Crystal & Symmetry & Case & Method & Remark & Result \\
\hline
gas-phase dissociative ionization e⁻ + nBuOH → nPr⁺ (rearranged) + CH2OH + 2 e⁻ & - & parent molecule: 1-butanol & PBE0-D3(BJ)//ωB97X-D3(BJ) & - & thermochemical threshold energy at 0 K 10.68 eV \\
non-crystalline InGaZnO4 formed by cooling at 270 kelvin per picosecond & - & In atom (bonded to 6 O at 2.12 to 2.32 Å), defect-free, quenched sample 2 & r2SCAN & such values missed their lab check, which had only other elements; a learned potential made the glass & quadrupole coupling C_Q of ¹¹⁵In -144 MHz; field-gradient asymmetry η 0.86 \\
hydroxylated α-Al2O3(0001), with 15.3 bridging OH per nm² & - & band of the symmetric Si-C stretch of CH3 bonded to Si (one mode per cell) at the reacting site after the step O-H* + SiMe3(NMe2) → O-SiMe3* + HNMe2, 1.4 nm² cell & PBEsol & such values missed their lab check in r2SCAN+rVV10; the product may have lower forms & harmonic wavenumber 628 cm-1 \\
amorphous In-Ga oxide (In:Ga = 3:1) & - & O atom (bonded to 2 In and 1 Ga; 3.92 Å from the defect) at an O vacancy (charge +2; the missing O was bonded to 3 In; nearest metals In at 2.3 Å, In at 2.4 Å, In at 2.5 Å, In at 2.8 Å and Ga at 3.7 Å) & HSE06 on r²SCAN geometries & such values missed their lab check; a learned potential made the glass & quadrupole coupling C_Q of ¹⁷O -4.30 MHz \\
silicon & - & Sn_{Si}–B_{Si} center, in its lowest form at each charge & DD-r²SCAN & - & lowest principal value of the elastic dipole (positive if it expands the crystal) (charge -1, Fermi level at the valence band top) -4.1 eV; middle principal value of the elastic dipole (positive if it expands the crystal) (charge -1, Fermi level at the valence band top) -4.1 eV; highest principal value of the elastic dipole (positive if it expands the crystal) (charge -1, Fermi level at the valence band top) -2.6 eV \\
amorphous oxide with a metal composition of In:Ga:Zn = 2:1:2 & - & O atom (bonded to 1 In and 2 Ga; 2.93 Å from the defect) at an O vacancy holding two H (charge +2; as one H on metal and a hydroxyl; the missing O was bonded to 2 In and 2 Zn; nearest metals In at 2.2 Å, In at 2.6 Å, Zn at 2.7 Å, Zn at 3.0 Å and In at 3.8 Å) & r2SCAN & not checked against measurements; a learned potential made the glass; the structure isn't a minimum in HSE06; without the cell's charged background, about 0.2 eV higher per unit of positive charge; with the core hole its sign may differ & initial-state O 1s binding-energy shift (relative to its element's mean in the defect-free film) -0.27 eV; initial-state O 1s binding-energy shift (relative to the same atom without the defect) -0.28 eV \\
gas-phase dissociative electron attachment e⁻ + SnMe3(CH2Ph) → SnMe3⁻ + CH2Ph & - & - & B2GP-PLYP-D3(BJ)//ωB97X-D3(BJ) & not checked against measurements; spin-contaminated & thermochemical threshold energy at 0 K 1.13 eV \\
an N dangling bond (backed by two Si) near the interface of nitrided SiO2 on Si(001) & - & 2.0 Å into the amorphous SiO2 from interface 2 & HSE06 & one site in one model; one charge is only metastable; this method missed its lab check & transition level above valence band of Si (0/-1) -0.24 eV; transition level below conduction band of Si (0/-1) 1.36 eV; transition level above valence band of amorphous SiO2 (0/-1) 3.54 eV; transition level below conduction band of amorphous SiO2 (0/-1) 3.93 eV \\
(101)-oriented α-cristobalite SiO2 with a single-silanol surface concentration of 4.9 × 10¹⁴ cm⁻² & - & Cl atom (in Cl3HOTa; bonded to Ta; Cl-Ta 2.38 Å; one of 2 alike) of the adsorbed product of the step O-TaCl4* + H2O → O-TaCl3(OH)* + HCl (earlier: TaCl5 binds at O-H and loses Cl as HCl), coverage 0.61 per nm² & r²SCAN ΔSCF on r²SCAN+rVV10 geometries & not checked against measurements; the product may have lower forms & core-level Cl 2p3/2 binding-energy shift (relative to Cl bonded to Ta in gaseous TaCl5, the mean over its unlike such atoms) -1.21 eV; initial-state part of the Cl 2p3/2 shift (relative to Cl bonded to Ta in gaseous TaCl5, the mean over its unlike such atoms) -0.78 eV; final-state (screening) part of the Cl 2p3/2 shift (relative to Cl bonded to Ta in gaseous TaCl5, the mean over its unlike such atoms) -0.43 eV \\
gaseous RuCl(NH2)⁺ & - & quartet, cation of: amidochlororuthenium & ωB97X-D3(BJ) & - & Ru-Cl distance 2.129 Å; Ru-N distance 1.829 Å; Cl-Ru-N angle 112 degrees \\
wurtzite AlN with Zn on 16.7% of the cation sites and Ti on 16.7% of the cation sites & - & (0001) film at +1% biaxial strain, one quasi-random Al32Zn8Ti8N48 cell & r2SCAN & the same calculation in r2SCAN+rVV10 missed its lab check & electromechanical coupling kt² 9.7 % \\
the gas-phase dissociative electron attachment e⁻ + WO2(NH2)2 → WO2(NH2)⁻ + NH2 & - & - & ωB97M-V//ωB97X-D3(BJ) & not checked against measurements & thermochemical threshold energy at 0 K 2.41 eV \\
gas-phase abstraction pathway from AlCl3 + CH3 to AlCl2 + CH3Cl & - & - & PW6B95-D3(BJ)//ωB97X-D3(BJ) & the same calculation in ωB97M-V missed its lab check on activation energies; the saddle lies below the separated products & activation enthalpy at 298 K (from separated reactants, doublet path) 106.9 kJ/mol \\
SiH3 + CF3 dissociation channel of the isolated SiH3(CF3) molecule & - & - & ωB97M-V//ωB97X-D3(BJ) & not checked against measurements & bond dissociation energy at 0 K 3.72 eV \\
interstitial H near the Al2O3/GaN(0001) interface & - & 3.5 Å into the GaN from interface 2, the N face, (000-1), of GaN against Al2O3, bonded to 1 N at charge +1, bonded to 3 Ga at charge -1 & HSE06 & one site in one model; its depth differs with its charge; this method missed its lab check; includes rebonding & mass-weighted displacement ΔQ between the charge states (+1/-1) 6.0 amu^½ Å \\
amorphous oxide with a metal composition of In:Ga:Zn = 5:1:3 & - & O atom (bonded to 4 In; 3.60 Å from the defect) at interstitial H (charge +1; as a hydroxyl; nearest metals In at 2.5 Å, In at 2.6 Å, In at 2.7 Å, In at 2.7 Å and In at 3.0 Å) & r2SCAN & not checked against measurements; a learned potential made the glass; without the cell's charged background, about 0.2 eV higher per unit of positive charge; with the core hole its sign may differ & initial-state O 1s binding-energy shift (relative to its element's mean in the defect-free film) -0.41 eV; initial-state O 1s binding-energy shift (relative to the same atom without the defect) -0.02 eV \\
amorphous In-Ga-Zn oxide (In:Ga:Zn = 2:1:1) & - & In atom (bonded to 5 O; 3.51 Å from the defect) at an O vacancy holding one H (charge -1; as H on metal; the missing O was bonded to 4 In; nearest metals In at 1.9 Å, In at 2.4 Å, In at 2.7 Å, In at 2.9 Å and In at 3.5 Å) & LAK on r²SCAN geometries & such values missed their lab check, which had only other elements; a learned potential made the glass; it may ionize in a larger cell; metals trap two of the electrons, and in HSE06 such forms are almost never as stable as charge +1 & quadrupole coupling C_Q of ¹¹⁵In 203 MHz \\
hydroxylated monoclinic ZrO2(-111) facet bearing 4.5 bridging OH groups per square nanometer & - & reaction O-H* + HfCl4 → O-HfCl3* + HCl at a full inhibitor layer of trimethoxy(propyl)silane (bound by Si(nPr)(OMe)3 + H* → SiC5H13O2* + CH4O; 2.3 per nm²), 1.33 nm² cell, gas at 10 Pa & transition-state theory on r²SCAN+rVV10 & not checked against measurements; other bonds change too; with estimated vibrations & log10 of the net rate per site in s⁻¹, ignoring competing reactions (150 °C) -8.9; log10 of the net rate per site in s⁻¹, ignoring competing reactions (250 °C) -7.4; log10 of the net rate per site in s⁻¹, ignoring competing reactions (350 °C) -6.4 \\
Nb_Si in NiSi2(111) (Si termination, depth 4.6 Å) & - & - & r²SCAN+rVV10 on rescaled rev-vdW-DF2 geometries & the same calculation in rev-vdW-DF2 missed its lab check on pure metals & substitution energy (Nb taken from solid Nb, Si returned to solid Si) 0.87 eV \\
α-gallium(III) oxide & R-3c & Mg_{Ga} center, with the pure elements as reservoirs & rev-vdW-DF2 with HSE06 band edges & not checked against measurements & formation energy with Fermi level in mid gap -0.81 eV; most stable charge with Fermi level in mid gap -1 e \\
4H-SiC & P63mc & C on Si's site next to interstitial C, 4H polytype, charge +2, Cs symmetry, local vibrational mode: the 3rd highest of 5 & r2SCAN & - & harmonic wavenumber 1138 cm-1; harmonic wavenumber (¹³C in place of ¹²C at both of the defect's C) 1114 cm-1 \\
gaseous bis(cyclopentadienyl)dimethyltitanium (TiCp2Me2) & - & Ti atom (bonded to 12 C), isolated molecule & RPBE ΔSCF on r²SCAN+rVV10 geometries & its calibration, in a metal, may not carry over; less sure for a transition metal in a compound & core-level Ti 2p3/2 binding energy (from the vacuum level, calibrated to one measured line) 460.94 eV \\
clean bixbyite Y2O3(111) & - & reaction YCl3(py)* + 3 H* (on O) → Y vacancy holding 3 H + YCl3(py)(g) (py = pyridine) at a top Y atom (originally bonded to 5 O), 1.94 nm² cell & RPBE//r²SCAN+rVV10 & not checked against measurements; a state may be metastable & desorption energy of the etch product 2.79 eV \\
ZrF4 in the amorphous phase & - & reaction Zr(CH3)* + F* + CH4(g) → Zr(CH3)2* + HF(g) at a top Zr atom (originally bonded to 6 F), 1.39 nm² cell & rev-vdW-DF2//r²SCAN+rVV10 & not checked against measurements; one site of one small amorphous model & reaction energy of the ligand's uptake 2.37 eV \\
iridium & Fm-3m & free-standing (111) nanofilm (thickness 3.11 nm), 14 atomic layers, 300 K, current along [10-1] & r2SCAN & not checked against measurements & ballistic conductance per width 70.6 G₀/nm; ballistic conductance per cross-sectional area 1.76 ×10¹⁵ S/m²; ratio to the bulk's ballistic conductance per area 0.875; ratio to the bulk's conductivity (at the same constant relaxation time) 0.743 \\
H-free amorphous silicon oxycarbide with 9 at.% C (Si42C10O64 model) & - & reaction Si-C + H2O → Si-OH + H-C of one molecule with one Si-C bond, at one 1.87 Å bond picked as typical, with the attacked Si bonded to 2 O and 2 C, and the leaving C to 4 Si at angles of 101°, 105° and 127° to the bond, in the product & r²SCAN+rVV10 & the glass is a bond-switching model & distance from the attacked Si to the leaving C 3.21 Å; distance from the attacked Si to the molecule's O 1.62 Å; distance from the molecule's O to the transferred H 3.61 Å; distance from the leaving C to the transferred H 1.10 Å \\
clean MgO(100) & - & B atom (bonded to 3 Cl, and to O of the surface) of intact adsorbed BCl3, coverage 0.71 per nm² & PBEsol ΔSCF on r²SCAN+rVV10 geometries & not checked against measurements; a bond of the surface opens & core-level B 1s binding-energy shift (relative to B bonded to 3 Cl in gaseous BCl3) -2.55 eV \\
O-doped (11-24)[1-100] symmetric tilt grain boundary in hcp Ru & - & interstitial, 3.1 solute atoms per nm² & r²SCAN + Landauer transport & this method missed its lab check on pure metals' clean boundaries; may not be converged & specific resistance added to the clean boundary's -0.141 fΩ m²; specific resistance 0.602 fΩ m²; mean electron reflection probability 51.4 %; Landauer conductance per area 0.8551 ×10¹⁵ S/m² \\
polar orthorhombic Pca2_1 phase of HfO2 with 12.5% of its cations replaced by Al plane by plane in adjacent planes normal to its a axis and 3.12% of its O sites vacant for charge compensation & - & stress-free, Hf28Al4O62 cell & r2SCAN & not checked against measurements; the polar phase is strongly distorted; uncertain, as one strain is very soft & Hill bulk modulus 160 GPa; Hill shear modulus 82 GPa \\
gas-phase reaction InCpMe2 → InMe2 + Cp & - & - & PBE0-D3(BJ) & not checked against measurements & bond dissociation enthalpy at 298 K 249.9 kJ/mol; reaction entropy at 298 K and 1 bar 193 J/(mol K) \\
orthorhombic Cu2GeSe3 & Imm2 & r2SCAN structure, axes a < c < b & r2SCAN & it has a gap, or nearly one, in some functional, so may be no metal & mean Fermi velocity 3.38 ×10⁵ m/s \\
amorphous oxide with a metal composition of In:Ga:Zn = 1:3:2 & - & Ga atom (bonded to 5 O at 1.86 to 2.02 Å), defect-free, quenched sample 3 & HSE06 on r²SCAN geometries & such values missed their lab check; a learned potential made the glass & quadrupole coupling C_Q of ⁷¹Ga 23.9 MHz \\